When the elementary step CH$_2$CCH* + * → CHCCH* + H* on Mo(110) is calculated with harmonic transition-state theory on r²SCAN+rVV10//rev-vdW-DF2 (remark: the same calculation in rev-vdW-DF2 missed its lab check on barriers), the decadic logarithm of the forward rate coefficient in s⁻¹ at 200 °C is 7.4, the decadic logarithm of the forward rate coefficient in s⁻¹ at 300 °C is 8.4, the decadic logarithm of the forward rate coefficient in s⁻¹ at 400 °C is 9.1 and the log10 of the reverse rate coefficient in s⁻¹ per surface site at 300 °C, for unit coverages of the reacting species is 3.7.

When the reaction CH3CNC* + O* → CH2CNC* + OH* on the Ru(0001) surface is calculated with harmonic transition-state theory on r²SCAN+rVV10//rev-vdW-DF2 (remark: the same calculation in rev-vdW-DF2 missed its lab check on barriers), the base-10 logarithm of the per-site forward rate constant in s⁻¹ at 200 °C and unit coverages is -1.6, the base-10 logarithm of the per-site forward rate constant in s⁻¹ at 300 °C and unit coverages is 0.9, the base-10 logarithm of the per-site forward rate constant in s⁻¹ at 400 °C and unit coverages is 2.6 and the log10 of the reverse rate coefficient in s⁻¹ per surface site at 300 °C, for unit coverages of the reacting species is 5.5.